Relaxed structures from a DFT study of these cases:
- a layer of atomic F on the Ni-terminated δ-Ni2Si(100) surface; axes b < a < c, 9.6 F atoms/nm²
- subsurface interstitial F under the Ni-terminated δ-Ni2Si(100) surface; axes b < a < c
- inward diffusion of F at the Ni-terminated δ-Ni2Si(100) surface; axes b < a < c
- outward diffusion of F at the Ni-terminated δ-Ni2Si(100) surface; axes b < a < c
- the transition state for diffusion of F into the Ni-terminated δ-Ni2Si(100) surface; axes b < a < c

They can include metastable forms, forms that only their symmetry keeps from distorting, and reference structures, such as a clean host or a free molecule. Many lattices were held, and may come from another functional. Learned potentials proposed many of the starting structures, and made any amorphous part.

A slab (5 F, 40 Ni and 20 Si atoms), relaxed in rev-vdW-DF2 with the first 24 atoms held:
65
Lattice="7.9554 0 0 -3.4654 6.5672 0 0 0 25.6" pbc="T T F"
Ni 0.833 1.489 5.5
Ni -0.9 4.773 5.5
Ni 3.056 2.662 6.145
Ni 1.323 5.945 6.145
Si 6.811 0.446 6.372
Si 5.078 3.729 6.372
Si 2.833 0.446 6.732
Si 1.101 3.729 6.732
Ni -0.922 2.662 6.958
Ni -2.655 5.945 6.958
Ni 4.811 1.489 7.603
Ni 3.078 4.773 7.603
Ni 1.412 1.794 8.006
Ni -0.321 5.078 8.006
Ni 7.145 0.622 8.652
Ni 5.412 3.905 8.652
Si 3.39 2.838 8.878
Si 1.657 6.122 8.878
Si -0.588 2.838 9.238
Si -2.321 6.122 9.238
Ni 3.167 0.622 9.464
Ni 1.434 3.905 9.464
Ni 5.39 1.794 10.109
Ni 3.657 5.078 10.109
Ni 0.829 1.484 10.526
Ni -0.897 4.776 10.531
Ni 3.054 2.668 11.141
Ni 1.325 5.943 11.137
Si 6.813 0.448 11.405
Si 5.083 3.732 11.367
Si 2.841 0.444 11.762
Si 1.103 3.742 11.761
Ni -0.909 2.671 11.993
Ni -2.642 5.949 12.001
Ni 4.808 1.479 12.574
Ni 3.072 4.781 12.596
Ni 1.404 1.803 12.997
Ni -0.357 5.053 13.047
Ni 5.386 3.886 13.615
Ni 7.158 0.635 13.667
Si 3.353 2.841 13.915
Si 1.68 6.128 13.931
Si -0.649 2.85 14.308
Si -2.383 6.051 14.318
Ni 3.131 0.573 14.423
Ni 1.36 3.922 14.511
Ni 5.263 1.775 14.999
Ni 3.548 4.975 15.052
Ni 0.97 1.541 15.427
Ni -0.834 4.858 15.641
Ni 2.935 2.58 16.148
Ni 1.425 6.024 16.156
Ni -0.892 2.481 16.566
Ni -2.797 6.044 16.596
Si 2.863 0.368 16.884
Ni 4.837 1.842 17.292
Si 6.661 0.372 17.421
Ni 3.428 4.53 17.385
Si 1.11 2.897 17.511
Si 5.673 4.009 17.508
F 1.299 4.443 18.157
F 2.979 0.195 18.516
F 1.143 2.105 18.923
F 6.595 0.269 19.063
F -1.853 4.275 19.06

A slab (5 F, 40 Ni and 20 Si atoms), relaxed in rev-vdW-DF2 with the first 24 atoms held:
65
Lattice="7.9554 0 0 -3.4654 6.5672 0 0 0 25.6" pbc="T T F"
Ni 0.833 1.489 5.5
Ni -0.9 4.773 5.5
Ni 3.056 2.662 6.145
Ni 1.323 5.945 6.145
Si 6.811 0.446 6.372
Si 5.078 3.729 6.372
Si 2.833 0.446 6.732
Si 1.101 3.729 6.732
Ni -0.922 2.662 6.958
Ni -2.655 5.945 6.958
Ni 4.811 1.489 7.603
Ni 3.078 4.773 7.603
Ni 1.412 1.794 8.006
Ni -0.321 5.078 8.006
Ni 7.145 0.622 8.652
Ni 5.412 3.905 8.652
Si 3.39 2.838 8.878
Si 1.657 6.122 8.878
Si -0.588 2.838 9.238
Si -2.321 6.122 9.238
Ni 3.167 0.622 9.464
Ni 1.434 3.905 9.464
Ni 5.39 1.794 10.109
Ni 3.657 5.078 10.109
Ni 0.814 1.479 10.534
Ni -0.918 4.763 10.54
Ni 3.047 2.657 11.149
Ni 1.306 5.937 11.129
Si 6.805 0.443 11.416
Si 5.074 3.727 11.389
Si 2.825 0.429 11.758
Si 1.082 3.731 11.757
Ni -0.922 2.662 12.031
Ni -2.655 5.946 12.031
Ni 4.813 1.455 12.565
Ni 3.051 4.794 12.566
Ni 1.387 1.781 13
Ni -0.38 5.047 13.055
Ni 5.389 3.894 13.646
Ni 7.149 0.625 13.696
Si 3.355 2.82 13.826
Si 1.671 6.129 13.955
Ni 3.132 0.557 14.43
Si -0.671 2.818 14.369
Ni 1.361 3.913 14.431
Si -2.385 6.065 14.367
Ni 5.245 1.75 14.994
Ni 3.537 4.984 14.994
Ni 1.032 1.594 15.46
Ni -0.869 4.789 15.773
Ni 3.034 2.653 16.04
Ni 1.331 5.95 16.231
Ni -0.977 2.357 16.594
Ni -2.936 6.071 16.593
Si 2.713 0.411 16.87
Si 1.004 3.65 16.87
Ni 4.762 1.635 17.263
Ni 3.173 4.652 17.264
Si 5.415 3.907 17.378
Si 6.215 0.131 18.135
F 2.575 0.441 18.509
F -0.314 0.889 18.542
F 0.948 3.52 18.509
F 5.787 4.102 18.962
F 2.146 6.388 19.605

A slab (5 F, 40 Ni and 20 Si atoms), relaxed in rev-vdW-DF2 with the first 24 atoms held:
65
Lattice="7.9554 0 0 -3.4654 6.5672 0 0 0 25.6" pbc="T T F"
Ni 0.833 1.489 5.5
Ni -0.9 4.773 5.5
Ni 3.056 2.662 6.145
Ni 1.323 5.945 6.145
Si 6.811 0.446 6.372
Si 5.078 3.729 6.372
Si 2.833 0.446 6.732
Si 1.101 3.729 6.732
Ni -0.922 2.662 6.958
Ni -2.655 5.945 6.958
Ni 4.811 1.489 7.603
Ni 3.078 4.773 7.603
Ni 1.412 1.794 8.006
Ni -0.321 5.078 8.006
Ni 7.145 0.622 8.652
Ni 5.412 3.905 8.652
Si 3.39 2.838 8.878
Si 1.657 6.122 8.878
Si -0.588 2.838 9.238
Si -2.321 6.122 9.238
Ni 3.167 0.622 9.464
Ni 1.434 3.905 9.464
Ni 5.39 1.794 10.109
Ni 3.657 5.078 10.109
Ni 0.849 1.498 10.536
Ni -0.905 4.77 10.518
Ni 3.062 2.664 11.139
Ni 1.322 5.944 11.155
Si 6.829 0.455 11.323
Si 5.091 3.736 11.394
Si 2.828 0.465 11.761
Si 1.114 3.713 11.761
Ni -0.903 2.665 12.004
Ni -2.641 5.959 12.004
Ni 4.795 1.517 12.591
Ni 3.092 4.743 12.592
Ni -0.369 5.052 12.97
Ni 1.369 1.771 13.102
Ni 7.084 0.59 13.533
Ni 5.459 3.93 13.64
Si 1.537 6.058 13.742
Si 3.415 2.851 13.997
Si -0.6 2.791 14.344
Si -2.366 6.139 14.345
Ni 3.136 0.638 14.481
Ni 1.431 3.869 14.482
Ni 5.236 1.907 15.051
Ni 3.663 4.886 15.051
Ni -0.722 4.867 15.429
F 6.545 0.303 15.574
Ni 1.04 1.599 15.837
Ni 1.233 5.897 16.087
Ni 3.18 2.726 16.343
Ni -1.02 2.857 16.665
Ni -2.548 5.754 16.666
Si 2.901 0.472 17.011
Si 1.163 3.768 17.01
Ni 5.12 1.361 17.379
Ni 3.148 5.098 17.38
Si 4.936 3.653 17.636
Si 7.442 0.777 17.675
F 2.757 0.264 18.637
F 0.904 3.766 18.635
F -0.019 1.04 19.198
F 5.002 3.684 19.274
